Calculated properties

According to RPBE//r²SCAN+rVV10, the reaction AsH2C(CH3)3(g) + CH3* → AsHC(CH3)3* + CH4(g) (exchange with a surface group; the molecule's H atom bonds to the surface group's C atom, and the rest of the molecule stays on the surface) at a surface In atom on otherwise clean (110)-oriented InSb surface (next to an H-covered Sb atom, in-plane cell area 1.80 nm²) (remark: not checked against measurements) has an adsorption energy before reaction (negative if bound) of -0.03 eV, a reaction energy (from the separated reactants to the separated products) of -0.61 eV, a reaction energy (from the separated reactants to the adsorbed products, before desorption) of -0.47 eV and a desorption energy of the gaseous product of -0.14 eV.
At the PBEsol on HSE06 geometries level, Ge on La's site next to Y on La's site in hexagonal La2O3 (space group P-3m1) (charge 0, spin 1/2, about Cs symmetry, nucleus: La with 7 O at 2.34 to 2.70 Å, 3.45 Å from the atom with the most spin, mean of 2 alike) (remark: this charge is never the stable one; the isotropic part lacks core polarization) shows an isotropic ¹³⁹La hyperfine coupling a of 21.8 MHz and an axial ¹³⁹La hyperfine coupling b (A∥ = a + 2b) of 0.85 MHz.
At the DFT (r2SCAN) level, the point defect Sc_{B} in BN (space group F-43m, #216) shows a Bader charge of the Sc atom (defect charge 0) of 1.76 e.
At the hybrid DFT (HSE06) level, C on Si's site next to C on Si's site in α-quartz SiO2 (space group P3221) (in its lowest form at each charge) (remark: the supercell may bias an open shell's anisotropy; not checked against measurements) shows a slope of the formation energy with tensile biaxial strain in the (001) plane (charge +1, Fermi level at the valence band top) of 129 meV/%, a slope of the formation energy with tensile strain under uniaxial stress along [100] (charge +1, Fermi level at the valence band top, minimum over orientations) of 16 meV/% and a slope of the formation energy with tensile strain under uniaxial stress along [100] (charge +1, Fermi level at the valence band top, maximum over orientations) of 95 meV/%.
At the r²SCAN+rVV10 level, Pb_Ga in free-standing monolayer GaS (remark: not checked against measurements) shows a formation energy when neutral (from fcc Pb and solid Ga) of 2.31 eV.
At the RPBE//rev-vdW-DF2 level, the reaction MoF6(g) + 14 SiHCl3(g) → MoSi2(s) + 21/2 SiCl4(g) + 3/2 SiF4(g) + 7 H2(g) (remark: this method missed its lab check, putting depositions too far uphill) shows an electronic reaction energy of -6.11 eV, a reaction free energy with each gas at 1 bar (200 °C) of -7.35 eV, a reaction free energy with each gas at 1 bar (300 °C) of -7.55 eV and a reaction free energy with each gas at 1 bar (400 °C) of -7.76 eV.
According to PBEsol on HSE06 geometries, Al_{Ge}–S_{Ge} in diamond-cubic Ge (space group Fd-3m, #227) (at the measured lattice, charge 0, spin 1/2, about C3v symmetry, nucleus: Ge with 4 Ge at 2.45 Å, 7.92 Å from the atom with the most spin, mean of 6 alike) (remark: the cell is far too small for this state; sensitive to the k-mesh; the isotropic part lacks core polarization) has an isotropic ⁷³Ge hyperfine coupling a of -12.4 MHz and an axial ⁷³Ge hyperfine coupling b (A∥ = a + 2b) of -0.21 MHz.
According to CCSD(T)//ωB97X-D3(BJ), dissociative electron attachment to gas-phase TaCl5(AsH3) producing TaCl5⁻ and AsH3 (remark: not checked against measurements) has a thermochemical threshold energy at 0 K of -2.11 eV.
According to RPBE//rev-vdW-DF2, CH2CCH2O* → CHCCH2O* + H* on Co(0001) (remark: not checked against measurements) has a reaction energy (each species adsorbed separately) of -0.51 eV.
According to DFT-PBEsol, the band of the O-C stretch of CH3 bonded to O (one mode per cell) at the reacting site before the step OMe* → O* + CH3* (earlier: OMe is adsorbed alone) on bare Mo(110) (1.1 nm² cell) has a mean length of the stretching bonds of 1.436 Å.
According to LAK on r²SCAN geometries, a Zn atom (bonded to 4 O; 3.31 Å from the defect) at an O vacancy (charge +2; the missing O was bonded to 1 In, 2 Ga and 1 Zn; nearest metals Ga at 2.1 Å, Ga at 2.3 Å, In at 2.7 Å, Ga at 3.0 Å and Zn at 3.0 Å) in amorphous In-Ga-Zn oxide (In:Ga:Zn = 2:1:1) (remark: such values missed their lab check; a learned potential made the glass; includes a lasting rearrangement of the glass; the sign means little, as η is near 1) has a quadrupole coupling C_Q of ⁶⁷Zn of -16.0 MHz.
At the level of a mean-field microkinetic model on optB88-vdW//rev-vdW-DF2 (worse than guessing on published processes), Ir thermal ALD on Ir(100) with Ir(CH2CHCH2)3 as the precursor and O3 as the co-reactant (doses: 10 Pa for 2 s then 100 Pa for 10 s, with 5 s purges) (remark: this model missed its lab check; the model has no sink for the precursor's carbon, so any that stays limits growth; no sign that the precursor is stable; near this end, the outcome rests on a by-product's vapour pressure, which is very unsure; near this end, etching may be this functional's error) shows a highest temperature of the ALD window (scanned from 50 to 400 °C) of 375 °C.
According to ωB97M-V//ωB97X-D3(BJ), the gas-phase protolysis WCl3F2 + HF → WCl2F3 + HCl has a Eckart tunneling factor at the highest transition state (100 °C) of 1, a Eckart tunneling factor at the highest transition state (200 °C) of 1, a Eckart tunneling factor at the highest transition state (300 °C) of 1 and a Eckart tunneling factor at the highest transition state (400 °C) of 1.
According to rev-vdW-DF2, CH3NH2_ads → CH3_ads + NH2_ads on ScSi(010) (Sc/Si-term., c < a < b) (remark: this method missed its lab check) has an activation barrier from the adsorbed reactant of 1.40 eV and an energy of the transition state relative to the gas-phase reactant of 0.23 eV.
At the r²SCAN on r²SCAN+rVV10 geometries level, a C atom (in C6H18N3Si; bonded to 3 H and N; 3.9 Å above the adsorbate-free surface's top heavy atom) of reacted SiH(NMe2)3 (split into C6H18N3Si (on Ta) and H (on Ta)) on clean Ta(110) surface (surface coverage 0.81 nm⁻²) (remark: other products may be lower) shows a Bader charge of C (ground state) of 0.41 e, a Bader charge of C (with the core hole, counting its charge) of -0.78 e and an adsorbate's gain of Bader electrons with the core hole (which overstates the charge transfer) of 0.48.
According to r²SCAN molecular dynamics, one impact of a neutral 25 eV Ar atom on clean Cu(110) surface (θ = 0° from the surface normal, impact parameter b = 1.25 Å (Cu, top layer) and 1.01 Å (Cu, depth 1.1 Å), T_slab = 0 K, depth = 0 at the topmost host atom, negative above) (remark: one trajectory, not a mean) has a distance from the projectile to its nearest atom (at 41.4 fs) of 1.55 Å, a distance from the projectile to its nearest atom (at 43.4 fs) of 1.58 Å, a distance from the projectile to its nearest atom (at 65 fs) of 2.01 Å, a distance from the projectile to its nearest atom (at 83.8 fs) of 2.73 Å, a distance from the projectile to its nearest atom (at 117.3 fs) of 3.76 Å and a distance from the projectile to its nearest atom (at 133.7 fs) of 4.10 Å.
At the optB88-vdW//rev-vdW-DF2 level, Si2Cl6(ads) on (Ni,Si)-terminated NiSi(111) with CH2CHCH2(ads) already present at 1.7 nm⁻² (supercell area of 1.16 nm²) (remark: the same calculation in rev-vdW-DF2 missed its lab check on clean surfaces) shows an adsorption energy (negative if bound) of -0.84 eV and a change in adsorption energy from the clean surface (positive if weaker) of -0.13 eV.
According to r²SCAN+rVV10, the etch step (*Si)SiF3 + F2(g) → *SiF + SiF4(g) (F2 breaking the last Si-Si back bond; once the site has reacted with 2 F2) on (110) surface of silicon with every outermost atom terminated by a single fluorine atom (cell area 1.25 nm²) (remark: not checked against measurements; may include the relief of strain in an etched pit) has a reaction energy (from the separated reactants to the separated products) of -8.96 eV.
According to ωB97M-V//ωB97X-D3(BJ), the gas-phase protolysis Si(CH3)3(N(CH3)2) + CH3C(O)OH → Si(CH3)2(N(CH3)2)(OC(CH3)(O)) + CH4 has a reaction enthalpy at 298 K of -120.4 kJ/mol, a Gibbs energy of reaction at 100 °C and 1 bar of -106.8 kJ/mol, a Gibbs energy of reaction at 200 °C and 1 bar of -102.7 kJ/mol, a Gibbs energy of reaction at 300 °C and 1 bar of -98.5 kJ/mol and a Gibbs energy of reaction at 400 °C and 1 bar of -94.2 kJ/mol.
At the PBEsol on HSE06 geometries level, As_{Si}–F_{C} in 4H-SiC (4H, charge state +1, S = 1/2, hexagonal Si and quasi-cubic C sites, approximately C1 symmetry) shows a net spin on all the As atoms of 0.08 electrons, a net spin on all the C atoms of 0.27 electrons, a net spin on all the F atoms of 0.06 electrons and a net spin on all the Si atoms of 0.59 electrons.
At the harmonic transition-state theory on rev-vdW-DF2 level, Ru(PF3)3(a) → Ru(PF3)2(a) + PF3(a) on the ruthenium (0001) surface (remark: this method missed its lab check on barriers; a ligand is bound by another atom than usual; an earlier saddle may be higher) shows a log10 of the backward rate constant in s⁻¹ (300 °C, per site at unit coverages) of 7.4.
At the hybrid DFT (HSE06) level, Se on O's site in monoclinic ZrO2 (space group P21/c) (charge -1, spin 1/2, on the O site with 3 Zr at a mean 2.09 Å, about C1 symmetry, nucleus: Zr with 7 O at 2.06 to 2.31 Å, 5.59 Å from the atom with the most spin) (remark: hardly checked against measurements for such a metal; much of the isotropic part may be the PAW potential's error; the isotropic part is numerically unsure by about 3 MHz; the orbital term is left out, and may be large; the isotropic part lacks core polarization) shows an isotropic ⁹¹Zr hyperfine coupling a of -4.67 MHz.
According to r²SCAN+rVV10, the short-circuited TaC(111)/wz-Zn0.67Mg0.33O(0001)/TaC(111) heterostructure with each electrode terminated by its Ta plane (8-cation-plane film, zigzag-chain ordered alloy, rock-salt TaC electrodes strained in-plane to match the film, single domain, plane 1 at the interface that P points away from) (remark: not checked against measurements; an interface reacted) has an out-of-plane polar cation-anion offset in cation plane 1 of 0.83 Å, an out-of-plane polar cation-anion offset in cation plane 2 of 0.60 Å, an out-of-plane polar cation-anion offset in cation plane 3 of 0.60 Å, an out-of-plane polar cation-anion offset in cation plane 4 of 0.60 Å, an out-of-plane polar cation-anion offset in cation plane 5 of 0.60 Å and an out-of-plane polar cation-anion offset in cation plane 6 of 0.60 Å.
At the HSE06 ΔSCF on r²SCAN+rVV10 geometries level, a surface O atom (bonded to 2 Ga, and to Al of the adsorbate; 0.2 Å below the adsorbate-free surface's top heavy atom; one of 2 alike) beside reacted AlMe2(OiPr) (split into C4H10AlO (on Ga and O) and CH3 (on Ga)) on pristine β-Ga2O3(010) (surface coverage 0.73 nm⁻²) (remark: its lab check passed, but had no case like this; the surface is metastable, as it has a lower form; other products may be lower) shows a core-level O 1s binding energy (from the vacuum level of the adsorbate-free surface, calibrated to one measured line) of 536.19 eV and a core-level O 1s binding-energy shift (relative to the substrate's own line) of -0.10 eV.